compound, space group, case, theory, remark, result
reduced-density amorphous InGaZnO4 (ρ = 4.75 g cm⁻³), -, "O atom (neighbours Ga at 1.92 Å (which has 4 O), In at 2.04 Å (5 O), In at 2.08 Å (4 O); 2.49 Å from the defect) at an O vacancy holding one H (charge -1; as H on metal; the missing O was bonded to 1 In, 1 Ga and 2 Zn; nearest metals Zn at 1.7 Å, Ga at 2.0 Å, Zn at 2.3 Å, In at 2.5 Å and Zn at 3.2 Å)", r2SCAN ΔSCF, "not checked against measurements; a learned potential made the glass; it may ionize in a larger cell; metals trap two of the electrons, and in HSE06 such forms are almost never as stable as charge +1; without the cell's charged background, about 0.2 eV higher per unit of positive charge", O 1s binding energy relative to the average for oxygen in the defect-free film -0.26 eV
monoclinic zirconium(IV) oxide, -, "F atom occupying an O lattice site paired with a C atom occupying an O lattice site, -1 charge state, on two oxygen sites, the first with 4 zirconium neighbors at 2.15–2.27 Å, the second with 3 at 2.05–2.16 Å", r²SCAN, "such values missed their lab check, which had only other elements", "initial-state Zr 3d core-level binding-energy shift relative to the perfect crystal (single atom 1.8 Å from the defect center, lower value of the 2 inequivalent sites at that distance) -0.78 eV; Zr 3d BE(defective) − BE(pristine), initial state only, single atom, higher-valued of 2 kinds of site at 1.8 Å from the defect centre -0.66 eV; Zr 3d XPS binding energy shift from the pristine host (initial-state approximation, one atom 2.8 Å away from the defect center) -0.74 eV; Zr 3d XPS binding energy shift from the pristine host (initial-state approximation, one atom 3.1 Å away from the defect center) -0.79 eV; Zr 3d XPS binding energy shift from the pristine host (initial-state approximation, one atom 3.3 Å away from the defect center) -0.03 eV"
gas-phase dissociative ionization e⁻ + Sn(NHMe)4 → Sn(NHMe)3⁺ + NHMe + 2 e⁻, -, -, PBE0-D3(BJ)//ωB97X-D3(BJ), not checked against measurements, thermochemical threshold at 0 K 8.85 eV
Rh (elemental rhodium), Fm-3m, substitutional Sc on the Rh site at the maximum of the generalized stacking fault energy (GSFE) curve for 1/6[11-2] slip on the (111) plane, r²SCAN, not checked against measurements, "E_seg at the site nearest the fault plane, negative for binding -0.120 eV; segregation energy at the lowest-energy site near the fault (negative = bound) -0.125 eV; Δγ per 1% of sites (dilute random solution estimate) -11.0 mJ/m²"
Fe_5 cluster on the bare TiN(111) surface with Ti as the outermost layer, -, "most stable configuration found, no reaction with the surface", RPBE, the same calculation in r2SCAN+rVV10 missed its lab check; the slab's magnetism may be an artefact; its magnetic state differs between methods, "energy gain per atom on clustering of isolated adatoms (positive if clustering is favorable) 0.31 eV; energy required to detach a single atom from the cluster onto the bare surface as an isolated adatom 0.45 eV; energy per atom above the bulk-metal reference 0.34 eV; per-atom atomisation energy of the adsorbed cluster into gas-phase atoms, leaving the clean slab 3.93 eV; binding energy relative to separate adsorbed clusters of 3 and 2 atoms (positive if bound) 0.55 eV"
amorphous Ta2O5 with 4.7×10¹⁴ OH/cm², -, "reaction O-H* + Ru(tmm)(CO)3 → O-Ru(CO)3(tmm·H)* (Ru(tmm)(CO)3 = tricarbonyl(trimethylenemethane)ruthenium) at a full inhibitor layer of bis(dimethylamino)dimethylsilane (bound by SiMe2(NMe2)2 + H* → SiC4H12N* + C2H7N; 3.1 per nm²), A = 1.27 nm² per cell", rev-vdW-DF2//r2SCAN+rVV10, "not checked against measurements; from a constrained structure, not a true saddle; one patch of a glass that a learned potential made; the slab has a lower form; the true top may be higher", "apparent activation energy relative to the separated reactants 2.40 eV; energy barrier with respect to the adsorbed state 2.76 eV; E_TS(inhibited) − E_TS(uninhibited), each at its best site 2.06 eV"
the reaction cyclo[C(CH3)(Si)CHCHCHCH]* → (MeCp)* + Si* on Si-terminated PtSi(011) (axes b < a < c), -, -, rev-vdW-DF2, -, "d_TS(C-Si), breaking bond 3.43 angstrom; TS imaginary mode frequency with a frozen slab (absolute value) 106 cm-1; transition-state net Bader charge of the adsorbate -0.03 e; zero-point vibrational energy correction to the forward reaction barrier -0.04 eV"
the gas-phase dissociation PH2Br → PHBr + H, -, -, r2SCAN-D4//ωB97X-D3(BJ), not checked against measurements, bond dissociation energy D_0 3.11 eV
amorphous HfO2 at zero adsorbate coverage, -, "etch step (*Br)2(*O)2HfBr2 → the surface without it + HfBr4(g) (HfBr4 leaving; once the site has reacted with 4 HBr), surface area of 1.19 nm² per cell", r2SCAN+rVV10, not checked against measurements; it's only for a move to another site; one patch of a glass that a learned potential made, reaction energy with the products still adsorbed 0.36 eV
the reaction RuF* → Ru* + F* on Ru(0001) precovered with 5.9 N per nm², -, 1.02 nm² cell, harmonic transition-state theory on RPBE//rev-vdW-DF2, "the layer rearranges into a higher form than its reference, and a lower one may exist", "log10(k_1/s⁻¹), forward step, T = 200 °C -0.5; log10(k_1/s⁻¹), forward step, T = 300 °C 1.7; log10(k_1/s⁻¹), forward step, T = 400 °C 3.3; log10 of the reverse rate constant in s⁻¹ at 300 °C, per site at unit coverages 10.0"
electron-impact fragmentation of TaO(OH) gas into the cation Ta(OH)⁺ and the atomic anion O⁻, -, -, CCSD(T)//ωB97X-D3(BJ), not checked against measurements; a ground state's spin is unsure, thermochemical threshold at 0 K 13.74 eV
uncovered (111) face of copper, -, "surface Cu atom (bonded to 9 Cu, and to Ga of the adsorbate; level with the adsorbate-free surface's top heavy atom; one of 3 alike) beside reacted GaCl3 (split into ClGa (on Cu) and 2 × Cl (on Cu)), adsorbed at an areal density of 1.14/nm²", r2SCAN ΔSCF on r2SCAN+rVV10 geometries, "its lab check passed, but had no case like this; other products may be lower", "E_B(Cu 2p3/2) (E_F = 0, calibrated to one experimental line) 932.96 eV; XPS chemical shift of Cu 2p3/2 from the substrate component 0.15 eV; initial-state term of ΔE_B(Cu 2p3/2) relative to the substrate line 0.14 eV; relaxation contribution to the Cu 2p3/2 chemical shift with respect to the substrate peak 0.01 eV"
amorphous TiO2 with 4.1 OH per nm², -, "tricarbonyl(trimethylenemethane)ruthenium adsorbed on a full inhibitor layer of acetylacetone (enol) (bound by Hacac + OH* → C5H7O2* + H2O; 2.0 per nm²), less one molecule per cell,, 1.46 nm² cell", optB88-vdW//r2SCAN+rVV10, not checked against measurements; one patch of a glass that a learned potential made, non-dissociative adsorption energy (negative if bound) -0.97 eV
dipolar dissociation (DD) channel e⁻ + Ti(SH)4 → [SH]⁻ + [Ti(SH)3]⁺ + e⁻ (gas phase), -, -, CCSD(T)//ωB97X-D3(BJ), not checked against measurements; some of this molecule's thresholds have a large triples correction, thermochemical threshold at 0 K 8.60 eV
unpassivated W(110) surface, -, "reaction MoO2Cl2 → MoO2Cl* + Cl* (dissociative adsorption), A = 1.13 nm² per surface cell", r2SCAN+rVV10, this method missed its lab check on barriers; a lower path may exist; no saddle was found, ΔE‡ (from the start of the path) 0.00 eV
polar orthorhombic (Pca21) ZrO2 with Ca on 3.12% of the cation sites and compensating vacancies on 1.56% of the O sites, -, "(001) film at +2% biaxial strain, one quasi-random Zr31CaO63 cell", r2SCAN+rVV10, not checked against measurements, "average clamped static dielectric constant 27.5; out-of-plane static dielectric constant at fixed strain 29.6; mean optical dielectric constant 4.98; static dielectric tensor component ε_11 at fixed strain, with 1 along the long axis a 22.5; strain-clamped static dielectric constant ε_bb 30.5; static k value along the polar c axis at fixed strain 29.6"
Ta2N (tantalum heminitride), P-3m1, "random substitution of nitrogen by oxygen, N-site fraction 18%, overall site fraction 6.1/100", GGA-PBEsol, "a cell changed shape, which a film might not allow", crystal density 15.9 g/cm3; ΔV/V_0 vs. the defect-free crystal with equal site count (uncertainty ≥ 0.5 percentage points) -1.0 %
Zr + Lu system (two neutral atoms in free space), -, "lowest state found, repulsive part of V(R), classical collision of moving Lu with stationary Zr, lab-frame projectile energy", scalar-relativistic r2SCAN, not checked against measurements, nuclear contribution to the stopping cross section at 292 eV 637 eV Å²; nuclear contribution to the stopping cross section at 875 eV 1250 eV Å²; nuclear contribution to the stopping cross section at 2918 eV 2400 eV Å²; nuclear contribution to the stopping cross section at 8754 eV 4030 eV Å²
an As dangling bond (backed by two Ga and one As) near the interface of Al2O3 on As-terminated GaAs(001), -, "1.6 Å into the GaAs from interface 2, the lower As-terminated (001) face of GaAs against Al2O3, total charge 0, reaction: As• + H2 → As-H + H", LC-ωPBE, "one path at one site in one model; the bonds that change differ from those named; the released atom ends up bonded, not free; not checked against measurements", "activation energy for the reverse reaction, E_a,r 0.80 eV"
an isolated pair of neutral Li and Ga atoms, -, "lowest electronic state found, relative to the separate atoms", scalar-relativistic Hartree-Fock, not checked against measurements, energy relative to the separated atoms at R = 1.3 Å 7.510 eV; energy relative to the separated atoms at R = 1.4 Å 5.468 eV; energy relative to the separated atoms at R = 1.5 Å 3.975 eV; energy relative to the separated atoms at R = 1.6 Å 2.877 eV; energy relative to the separated atoms at R = 1.8 Å 1.495 eV; energy relative to the separated atoms at R = 2 Å 0.591 eV
"adsorption system of PCl3 on hydroxylated Al2O3(0001) (α phase), 15.3 bridging OH nm^-2", -, "molecular adsorption, coverage 0.73 nm⁻²", r2SCAN+rVV10, "at best metastable, as a reacted form is lower in r2SCAN+rVV10", "surface distortion energy 0.04 eV; distortion energy of the adsorbate, E_dist,ads 0.03 eV; interaction energy (E_int) of the distorted fragments, adsorbate and surface -0.64 eV; non-local van der Waals contribution to the adsorption energy -0.30 eV; change in zero-point energy upon adsorption 0.01 eV; highest harmonic vibrational frequency of the adsorbate 488 cm-1"
GaP (gallium monophosphide), F-43m, "Ge substituting for Ga at the (110) antiphase boundary, after a lateral shift from the ideal structure, charge state +1", r2SCAN (VASP), -, "Q_Bader(Ge), site nearest the fault plane 0.4 e; minimum Ge–P separation for the site nearest the fault plane 2.343 angstrom; Ge off-site displacement (site nearest the fault plane) 0.01 angstrom; net atomic charge of Ge from Bader analysis, far from the fault 0.7 e; distance from Ge to its nearest P neighbor in the bulk-like region far from the fault 2.344 angstrom; distance of the Ge atom from its ideal site in the bulk-like region far from the fault 0.01 angstrom"
cubic yttrium sesquioxide, -, "Cu atom occupying an Y lattice site, at the 8a Wyckoff position with 6 O nearest neighbours, average distance 2.28 Å", r2SCAN with HSE06 band edges, this method missed its lab check on levels, "ZPL position for hole capture by a center of charge -2 3.33 eV; lattice reorganization energy λ (h⁺ capture, initial q = -2) 1.57 eV; ⟨ħω⟩ (h⁺ capture, initial q = -2) 32 meV; lower bound on the HR factor for hole capture at charge -2 48.9; classical hole capture barrier (q = -2) 0.49 eV; FWHM at 300 K of the luminescence from hole capture by a centre of charge -2 0.71 eV"
TaHCl4(a) → TaCl4(a) + H(a) on the Al-terminated (110) face of Al3Ta, -, -, r2SCAN+rVV10//rev-vdW-DF2, this method puts whole depositions too far uphill; the program warned about an electronic state, "energy change of the surface reaction, each species adsorbed on its own -0.15 eV"
the reaction CH3C(O)CHC(CH2)O* → CH3C(O)CHCCH2* + O* on Mo(321), -, -, rev-vdW-DF2, -, "d_TS(C-O), breaking bond 1.91 angstrom; TS imaginary mode frequency with a frozen slab (absolute value) 450 cm-1; transition-state net Bader charge of the adsorbate -1.90 e; zero-point vibrational energy correction to the forward reaction barrier -0.05 eV"
4H-SiC, P63mc, "B on Si's site next to a vacancy of C, on the hexagonal site of C and the quasi-cubic site of Si, net spin 0 μB at charge +1 and 1 μB at charge 0, in a metastable form at charge +1", HSE, such values missed their lab check, "Franck–Condon shift d_FC in charge state +1, from the geometry of charge state 0 0.50 eV; Huang–Rhys S of the final charge state +1 after a vertical transition at the geometry of charge state 0 11; effective vibrational energy ħΩ of the charge +1 state along the +1/0 configuration coordinate 40 meV; Franck–Condon shift d_FC in charge state 0, from the geometry of charge state +1 0.44 eV; Huang–Rhys S of the final charge state 0 after a vertical transition at the geometry of charge state +1 9.7; effective vibrational energy ħΩ of the charge 0 state along the +1/0 configuration coordinate 39 meV"
water interstitial (H2O or 2 OH) in amorphous In-Ga-Zn oxide of atomic ratio In:Ga:Zn = 1:3:6, -, "at a site beside a void where it rests at charge 0 as two hydroxyls, with O bonded to Ga at 1.86 Å, Ga at 1.90 Å, and O bonded to Zn at 1.97 Å, Zn at 2.04 Å, Zn at 2.07 Å, Fermi level at the conduction band minimum, against water vapour", HSE, "a learned potential made the glass; not checked against measurements, and a related check on crystals missed; without dispersion; one site in one model", formation energy in charge state 0 -1.54 eV
gas-phase reaction Al(CH3)3 + cyclo[CH2SiH2CH2SiH2] → Al(CH2SiH2CH2SiH2CH3)(CH3)2, -, second reactant: a molecular model of a carbosilane ring of two Si; surface modeled: a low-k organosilicate, ωB97X-D3(BJ), -, Al–C interatomic distance for the bond that reacts in the first reactant 1.96 angstrom; BO_Mayer(Al–C) of the reacting bond in reactant 1 1.05; q_Hirshfeld(Al) in the first reactant 0.59 e; r(Si-C) for the reacting bond of reactant 2 1.89 angstrom; Mayer bond order of the second reactant's reacting silicon–carbon bond 1.03; Hirshfeld atomic charge of Si at the reaction center in reactant 2 0.34 e
"methylated amorphous SiO2 (a model of SiOCH), with 2.8 Si-CH3 and 1.4 OH per nm²", -, "reaction O-H* + Ru(tmm)(CO)3 → O-Ru(CO)3(tmm·H)* (Ru(tmm)(CO)3 = tricarbonyl(trimethylenemethane)ruthenium) at a full inhibitor layer of benzoic acid (bound by PhCOOH + OH* → C7H5O2* + H2O; 0.7 per nm²), 1.45 nm² cell", rev-vdW-DF2//r2SCAN+rVV10, not checked against measurements; one patch of a glass that a learned potential made; the slab may have a lower form, "apparent activation energy relative to the separated reactants 1.34 eV; energy barrier with respect to the adsorbed state 1.89 eV; E_TS(inhibited) − E_TS(uninhibited), each at its best site 0.88 eV; energy of the adsorbed products relative to the separated reactants 0.51 eV"
pristine p(2×2)-reconstructed Si(100) with buckled dimers, -, "Si atom (in Cl2HSi; bonded to H and 2 Cl, and to Si of the surface) of reacted SiHCl3 (split into Cl2HSi (on Si) and Cl (on Si)), adsorbed at an areal density of 0.85/nm²", HSE06 ΔSCF on r2SCAN+rVV10 geometries, not checked against measurements; other products may be lower, Si 2p3/2 CLS (ref. Si bonded to H and 3 Cl in SiHCl3 gas) -2.79 eV
Ni2Ta9S6, P-62m, at the r2SCAN equilibrium geometry, GGA-PBEsol, -, Fermi velocity averaged over the Fermi surface 2.05 ×10⁵ m/s
CH3O adsorbed on Sc/Si-terminated ScSi(010) (axes c < a < b), -, -, rev-vdW-DF2, -, shortest O–Sc bond length between adsorbate and surface 2.17 angstrom; longest C-H bond length in the adsorbate 1.11 angstrom; length of the C–O bond in the adsorbed state 1.42 angstrom